Simulation summary

PBEsol + Boltzmann transport with a constant mean free path gives HfOsSi (Ima2, #46) (structure optimized with r2SCAN, axes chosen so that b > a > c) (remark: the same calculation in r2SCAN missed its lab check; so anisotropic that a polycrystal's value can lie far from the mean) a weak-field ordinary Hall coefficient at 295 K with the magnetic field along the a axis of 13.4 ×10⁻¹⁰ m³/C, an ordinary Hall coefficient R0 at 295 K in a weak field parallel to b (negative for electron-like carriers) of 5.71 ×10⁻¹⁰ m³/C, an ordinary Hall coefficient R0 in the low-field limit (T = 295 K, H ∥ c, negative for electrons) of -1.80 ×10⁻¹⁰ m³/C and a 295 K ordinary Hall coeff. (low field, avg. over directions, − for electrons, + for holes) of 5.76 ×10⁻¹⁰ m³/C.
r2SCAN+SOC + Boltzmann transport with a constant mean free path predicts that Zr₅Pb₃Si (P6₃/mcm, #193) (r2SCAN lattice parameters and atomic positions) (remark: the same calculation in r2SCAN missed its lab check; the mean Hall coefficient's sign depends on the scattering that is assumed) has a weak-field ordinary Hall coefficient at 295 K with the magnetic field along the a axis of -0.376 ×10⁻¹⁰ m³/C, an ordinary Hall coefficient R0 in the low-field limit (T = 295 K, H ∥ c, negative for electrons) of 5.63 ×10⁻¹⁰ m³/C and a 295 K ordinary Hall coeff. (low field, avg. over directions, − for electrons, + for holes) of 1.63 ×10⁻¹⁰ m³/C.
PBEsol + Boltzmann transport with a constant relaxation time predicts that CsCl-type MgRh (r2SCAN lattice parameters and atomic positions) (remark: the same calculation in r2SCAN missed its lab check on Hall coefficients for a constant mean free path) has an ordinary low-field Hall coefficient RH at 295 K (negative for electrons) of 0.498 ×10⁻¹⁰ m³/C.
r2SCAN+SOC + Boltzmann transport with a constant mean free path predicts that BaRu₂Ge₂ (Fddd, #70) (r2SCAN-optimized geometry with lattice parameters a < b < c) (remark: the same calculation in r2SCAN missed its lab check; the mean Hall coefficient's sign depends on the scattering that is assumed; so anisotropic that a polycrystal's value can lie far from the mean) has a weak-field ordinary Hall coefficient at 295 K with the magnetic field along the a axis of 40.9 ×10⁻¹⁰ m³/C, an ordinary Hall coefficient R0 at 295 K in a weak field parallel to b (negative for electron-like carriers) of -4.01 ×10⁻¹⁰ m³/C, an ordinary Hall coefficient R0 in the low-field limit (T = 295 K, H ∥ c, negative for electrons) of -8.49 ×10⁻¹⁰ m³/C and a 295 K ordinary Hall coeff. (low field, avg. over directions, − for electrons, + for holes) of 9.48 ×10⁻¹⁰ m³/C.
HSE06 + Boltzmann transport with a constant mean free path predicts that CaCd2 (P63/mmc) (r2SCAN structure) (remark: the same calculation in r2SCAN missed its lab check) has a weak-field ordinary Hall coefficient at 295 K with the magnetic field along the a axis of 13.8 ×10⁻¹⁰ m³/C, an ordinary Hall coefficient R0 in the low-field limit (T = 295 K, H ∥ c, negative for electrons) of 3.29 ×10⁻¹⁰ m³/C and a 295 K ordinary Hall coeff. (low field, avg. over directions, − for electrons, + for holes) of 10.3 ×10⁻¹⁰ m³/C.
HSE06 + Boltzmann transport with a constant relaxation time gives Zr₂SnC MAX phase (r2SCAN lattice parameters and atomic positions) (remark: the same calculation in r2SCAN missed its lab check on Hall coefficients for a constant mean free path; a component's sign depends on the scattering that is assumed) a weak-field ordinary Hall coefficient at 295 K with the magnetic field along the a axis of -3.86 ×10⁻¹⁰ m³/C, an ordinary Hall coefficient R0 in the low-field limit (T = 295 K, H ∥ c, negative for electrons) of -0.985 ×10⁻¹⁰ m³/C and a 295 K ordinary Hall coeff. (low field, avg. over directions, − for electrons, + for holes) of -2.90 ×10⁻¹⁰ m³/C.
PBEsol + Boltzmann transport with a constant relaxation time gives MgPt5P (P4/mmm) (r2SCAN structure) (remark: the same calculation in r2SCAN missed its lab check on Hall coefficients for a constant mean free path) a weak-field ordinary Hall coefficient at 295 K with the magnetic field along the a axis of 5.53 ×10⁻¹⁰ m³/C, an ordinary Hall coefficient R0 in the low-field limit (T = 295 K, H ∥ c, negative for electrons) of 1.92 ×10⁻¹⁰ m³/C and a 295 K ordinary Hall coeff. (low field, avg. over directions, − for electrons, + for holes) of 4.33 ×10⁻¹⁰ m³/C.
LAK + Boltzmann transport with a constant relaxation time predicts that BaNi₂Al₉ (P6/mmm, #191) (r2SCAN lattice parameters and atomic positions) (remark: the same calculation in r2SCAN missed its lab check on Hall coefficients for a constant mean free path; a component's sign depends on the scattering that is assumed) has a weak-field ordinary Hall coefficient at 295 K with the magnetic field along the a axis of 5.48 ×10⁻¹⁰ m³/C, an ordinary Hall coefficient R0 in the low-field limit (T = 295 K, H ∥ c, negative for electrons) of 3.23 ×10⁻¹⁰ m³/C and a 295 K ordinary Hall coeff. (low field, avg. over directions, − for electrons, + for holes) of 4.73 ×10⁻¹⁰ m³/C.
HSE06 + Boltzmann transport with a constant relaxation time gives perovskite Ti₃AlC (r2SCAN lattice parameters and atomic positions) (remark: the same calculation in r2SCAN missed its lab check on Hall coefficients for a constant mean free path; the lattice has imaginary phonons at 295 K in one or more functionals) an ordinary low-field Hall coefficient RH at 295 K (negative for electrons) of 2.04 ×10⁻¹⁰ m³/C.
r2SCAN + Boltzmann transport with a constant mean free path gives BaPd₂P₂ (P4/mmm, #123) (r2SCAN lattice parameters and atomic positions) (remark: this method missed its lab check; so anisotropic that a polycrystal's value can lie far from the mean) a weak-field ordinary Hall coefficient at 295 K with the magnetic field along the a axis of 3.31 ×10⁻¹⁰ m³/C, an ordinary Hall coefficient R0 in the low-field limit (T = 295 K, H ∥ c, negative for electrons) of -1.32 ×10⁻¹⁰ m³/C and a 295 K ordinary Hall coeff. (low field, avg. over directions, − for electrons, + for holes) of 1.77 ×10⁻¹⁰ m³/C.
r2SCAN + Boltzmann transport with electron-phonon scattering predicts that Ta (Im3̄m, #229) (remark: this method missed its lab check on Hall coefficients for a constant mean free path) has an ordinary low-field Hall coefficient RH at 295 K (negative for electrons) of 1.01 ×10⁻¹⁰ m³/C and a Hall mobility limited by electron-phonon scattering at T = 295 K of 7.2 cm²/Vs.
LAK + Boltzmann transport with a constant mean free path predicts that Nb₃Te₄ (P6₃/m, #176) (r2SCAN lattice parameters and atomic positions) (remark: the same calculation in r2SCAN missed its lab check; without dispersion, so weakly bound layers or chains may lie too far apart; a component's sign depends on the scattering that is assumed; so anisotropic that a polycrystal's value can lie far from the mean; numerically unsure, as it hardly conducts in one direction) has a weak-field ordinary Hall coefficient at 295 K with the magnetic field along the a axis of 1.88 ×10⁻¹⁰ m³/C, an ordinary Hall coefficient R0 in the low-field limit (T = 295 K, H ∥ c, negative for electrons) of 27.3 ×10⁻¹⁰ m³/C and a 295 K ordinary Hall coeff. (low field, avg. over directions, − for electrons, + for holes) of 10.3 ×10⁻¹⁰ m³/C.
PBEsol + Boltzmann transport with electron-phonon scattering gives EuGe2-type BaSi₂ (remark: the same calculation in r2SCAN missed its lab check on Hall coefficients for a constant mean free path) a weak-field ordinary Hall coefficient at 295 K with the magnetic field along the a axis of -2.38 ×10⁻¹⁰ m³/C, an ordinary Hall coefficient R0 in the low-field limit (T = 295 K, H ∥ c, negative for electrons) of -1.92 ×10⁻¹⁰ m³/C, a 295 K ordinary Hall coeff. (low field, avg. over directions, − for electrons, + for holes) of -2.22 ×10⁻¹⁰ m³/C and a Hall mobility μH limited by electron-phonon scattering (T = 295 K, from orientationally averaged quantities) of 8.5 cm²/Vs.
r2SCAN+SOC + Boltzmann transport with a constant mean free path gives Y₂Ni₁₂P₇ (P6̄, #174) (r2SCAN lattice parameters and atomic positions) (remark: the same calculation in r2SCAN missed its lab check; so anisotropic that a polycrystal's value can lie far from the mean) a weak-field ordinary Hall coefficient at 295 K with the magnetic field along the a axis of 2.15 ×10⁻¹⁰ m³/C, an ordinary Hall coefficient R0 in the low-field limit (T = 295 K, H ∥ c, negative for electrons) of 10.0 ×10⁻¹⁰ m³/C and a 295 K ordinary Hall coeff. (low field, avg. over directions, − for electrons, + for holes) of 4.78 ×10⁻¹⁰ m³/C.
r2SCAN+SOC + Boltzmann transport with a constant mean free path predicts that K₃Au₅Pb (Imma, #74) (r²SCAN geometry, a < c < b setting) (remark: the same calculation in r2SCAN missed its lab check; a component's sign depends on the scattering that is assumed; so anisotropic that a polycrystal's value can lie far from the mean) has a weak-field ordinary Hall coefficient at 295 K with the magnetic field along the a axis of -55.6 ×10⁻¹⁰ m³/C, an ordinary Hall coefficient R0 at 295 K in a weak field parallel to b (negative for electron-like carriers) of -8.50 ×10⁻¹⁰ m³/C, an ordinary Hall coefficient R0 in the low-field limit (T = 295 K, H ∥ c, negative for electrons) of -51.7 ×10⁻¹⁰ m³/C and a 295 K ordinary Hall coeff. (low field, avg. over directions, − for electrons, + for holes) of -38.6 ×10⁻¹⁰ m³/C.
r2SCAN+SOC + Boltzmann transport with a constant mean free path predicts that LaPd₃S₄ (Pm3̄n, #223) (r2SCAN lattice parameters and atomic positions) (remark: the same calculation in r2SCAN missed its lab check; the mean Hall coefficient's sign depends on the scattering that is assumed) has an ordinary low-field Hall coefficient RH at 295 K (negative for electrons) of 2.92 ×10⁻¹⁰ m³/C.
r2SCAN+SOC + Boltzmann transport with a constant mean free path gives SrSi₂ (P4₃32, #212) (r2SCAN lattice parameters and atomic positions) (remark: the same calculation in r2SCAN missed its lab check; its Fermi surface is small, so slight doping could change this greatly; it has a gap, or nearly one, in some functional, so may be no metal) an ordinary low-field Hall coefficient RH at 295 K (negative for electrons) of 235 ×10⁻¹⁰ m³/C.
r2SCAN + Boltzmann transport with a constant relaxation time predicts that SrCd₂Ge₂ (I4/mmm, #139) (r2SCAN lattice parameters and atomic positions) (remark: this method missed its lab check on Hall coefficients for a constant mean free path; the mean Hall coefficient's sign depends on the scattering that is assumed) has a weak-field ordinary Hall coefficient at 295 K with the magnetic field along the a axis of 9.28 ×10⁻¹⁰ m³/C, an ordinary Hall coefficient R0 in the low-field limit (T = 295 K, H ∥ c, negative for electrons) of 4.24 ×10⁻¹⁰ m³/C and a 295 K ordinary Hall coeff. (low field, avg. over directions, − for electrons, + for holes) of 7.60 ×10⁻¹⁰ m³/C.
PBEsol + Boltzmann transport with a constant relaxation time predicts that thiospinel CuCo₂S₄ (r2SCAN lattice parameters and atomic positions) (remark: the same calculation in r2SCAN missed its lab check on Hall coefficients for a constant mean free path) has an ordinary low-field Hall coefficient RH at 295 K (negative for electrons) of 2.39 ×10⁻¹⁰ m³/C.
r2SCAN+SOC + Boltzmann transport with a constant mean free path gives Sc2MgGa2 (P4/mbm) (r2SCAN structure) (remark: the same calculation in r2SCAN missed its lab check) a weak-field ordinary Hall coefficient at 295 K with the magnetic field along the a axis of 2.85 ×10⁻¹⁰ m³/C, an ordinary Hall coefficient R0 in the low-field limit (T = 295 K, H ∥ c, negative for electrons) of -5.48 ×10⁻¹⁰ m³/C and a 295 K ordinary Hall coeff. (low field, avg. over directions, − for electrons, + for holes) of 0.075 ×10⁻¹⁰ m³/C.
PBEsol + Boltzmann transport with a constant relaxation time gives HfPdGe (P2₁/m, #11) (r2SCAN-relaxed structure, b < a < c) (remark: the same calculation in r2SCAN missed its lab check on Hall coefficients for a constant mean free path; so anisotropic that a polycrystal's value can lie far from the mean) a 295 K ordinary Hall coeff. (low field, avg. over directions, − for electrons, + for holes) of 9.65 ×10⁻¹⁰ m³/C.
PBEsol + Boltzmann transport with a constant relaxation time gives YOsB₄ (Pbam, #55) (structure optimized with r2SCAN, axes chosen so that b > a > c) (remark: the same calculation in r2SCAN missed its lab check on Hall coefficients for a constant mean free path) a weak-field ordinary Hall coefficient at 295 K with the magnetic field along the a axis of -5.20 ×10⁻¹⁰ m³/C, an ordinary Hall coefficient R0 at 295 K in a weak field parallel to b (negative for electron-like carriers) of -5.76 ×10⁻¹⁰ m³/C, an ordinary Hall coefficient R0 in the low-field limit (T = 295 K, H ∥ c, negative for electrons) of -14.4 ×10⁻¹⁰ m³/C and a 295 K ordinary Hall coeff. (low field, avg. over directions, − for electrons, + for holes) of -8.45 ×10⁻¹⁰ m³/C.
r2SCAN + Boltzmann transport with a constant relaxation time gives Ru₂P (Pnma, #62) (r2SCAN-relaxed structure, b < a < c) (remark: this method missed its lab check on Hall coefficients for a constant mean free path; a component's sign depends on the scattering that is assumed) a weak-field ordinary Hall coefficient at 295 K with the magnetic field along the a axis of -5.15 ×10⁻¹⁰ m³/C, an ordinary Hall coefficient R0 at 295 K in a weak field parallel to b (negative for electron-like carriers) of -10.3 ×10⁻¹⁰ m³/C, an ordinary Hall coefficient R0 in the low-field limit (T = 295 K, H ∥ c, negative for electrons) of -5.43 ×10⁻¹⁰ m³/C and a 295 K ordinary Hall coeff. (low field, avg. over directions, − for electrons, + for holes) of -6.96 ×10⁻¹⁰ m³/C.
PBEsol + Boltzmann transport with a constant mean free path predicts that Zr₅RuSb₃ (P6₃/mcm, #193) (r2SCAN lattice parameters and atomic positions) (remark: the same calculation in r2SCAN missed its lab check; the mean Hall coefficient's sign depends on the scattering that is assumed) has a weak-field ordinary Hall coefficient at 295 K with the magnetic field along the a axis of 1.93 ×10⁻¹⁰ m³/C, an ordinary Hall coefficient R0 in the low-field limit (T = 295 K, H ∥ c, negative for electrons) of -2.28 ×10⁻¹⁰ m³/C and a 295 K ordinary Hall coeff. (low field, avg. over directions, − for electrons, + for holes) of 0.527 ×10⁻¹⁰ m³/C.